Computed values

r2SCAN meta-GGA gives Y2CoVN4 (space group #14) a volume of 11.9 Å3/atom.
r2SCAN+U+rVV10 predicts that K2NaYAl2V8Si14O46 (space group #1) has a volume of 17.9 Å3/atom.
r2SCAN meta-GGA predicts that Gd2MoO5 (space group #12) (remark: the magnetic order is undecided) has a ferromagnetic stabilization energy relative to the lowest competing magnetic order of -5 meV per magnetic atom.
r2SCAN meta-GGA gives Co3NiPt4 (space group #123) a theoretical density of 15.81 g/cc, a ΔE vs. competing phases of 1 meV atom⁻¹, a cohesive energy Ec of 5.33 eV/atom and a DOS at the Fermi level of 0.93 per eV per atom.